{"formula": "pseudomorphic Si0.75Ge0.25 on Si(001)", "case": "Ge atom (bonded to 4 Si at 2.39 to 2.42 Å; 3.8 Å from the defect's centre; 6.2 Å into the Si0.75Ge0.25 from the other interface) at a Ge vacancy (charge -1; spin moment 1 μB; 7.6 Å into the Si0.75Ge0.25 from the interface) in a stack", "xc": "PBEsol ΔSCF on HSE06 geometries", "remark": "atoms' shifts narrowly missed their lab check; one small model of the interface; the mean of any spin-split line", "Ge 2p core-level shift relative to the mean binding energy inside defect-free Si0.75Ge0.25 [eV]": -0.29}
{"formula": "Al2O3 on Ge(001)", "case": "Ge atom (bonded to 1 O at 1.86 Å, 1 F at 2.02 Å and 3 Ge at 2.49 to 2.69 Å; bonded to the added F; 0.2 Å into the Ge from the interface) at a Ge dangling bond (backed by three Ge) with added F (charge 0; 0.1 Å into the amorphous Al2O3 from the interface) in a stack", "xc": "PBEsol ΔSCF on HSE06 geometries", "remark": "atoms' shifts narrowly missed their lab check; one small model of the interface; includes a wider rearrangement of the stack; a final state kept from drawing electrons into an empty level", "change in the same atom's Ge 2p binding energy on introducing the defect [eV]": 1.00, "contribution of initial-state effects to the germanium 2p XPS shift compared with the same atom without the defect [eV]": 0.77, "final-state component of the Ge 2p CLS vs. the same atom in the defect-free cell [eV]": 0.23}
{"formula": "GeO2 on Ge(001)", "case": "Ge atom (bonded to 1 O at 1.76 Å and 3 Ge at 2.52 to 2.67 Å; 1.4 Å from the defect's centre; 1.4 Å into the Ge from the interface) at an O vacancy (charge 0; 0.9 Å into the Ge from the interface) in a stack", "xc": "r²SCAN ΔSCF on HSE06 geometries", "remark": "atoms' shifts narrowly missed their lab check; one small model of the interface", "Ge 2p CLS vs. the average BE inside defect-free Ge [eV]": 0.49}
{"formula": "α-quartz germanium(IV) oxide", "sg": "P3121", "case": "nearest-neighbor F_O–F_O pair, charge 0, atom: Ge with 2 O at 1.76 to 1.78 Å, 1 F at 1.78 Å and 1 Ge at 2.46 Å, 1.1 Å from the defect", "xc": "HSE06 ΔSCF on r²SCAN geometries", "remark": "such values missed their lab check", "Ge 2p core-level shift relative to the perfect crystal [eV]": -0.09}